DFT results

| Crystal | System | Functional | Remark | Result |
|---|---|---|---|---|
| methyl-functionalized amorphous SiO2 (model of SiOCH) with 2.8 Si-CH3/nm² and 1.4 OH/nm² | reaction O-H* + Ru(acac)3 → O-Ru(acac)2* + Hacac (Ru(acac)3 = tris(acetylacetonato)ruthenium) at a full inhibitor layer of (dimethylamino)trimethylsilane (bound by SiMe3(NMe2) + H* → SiC3H9* + C2H7N; 0.7 per nm²), surface cell area 1.45 nm² | r²SCAN+rVV10 | not checked against measurements; an unconfirmed saddle; crowded by its periodic images; one patch of a glass that a learned potential made; the slab may have a lower form | activation barrier from the adsorbed state 1.81 eV |
| Si(100)-(2×1), with one H on each dimer atom | etch step (*Si)2(*SiH)SiH + H2O(g) + H2O(g) → (*Si)2SiH(OH) + *SiH2 + H2O(g) (H2O breaking the Si-Si dimer bond, with a second H2O as the proton's relay), 1.18 nm² cell | r²SCAN+rVV10 | this method missed its lab check on barriers | activation energy from the adsorbed state 1.16 eV; ETS − E_separated reactants 0.59 eV; reverse barrier from the adsorbed products 1.69 eV |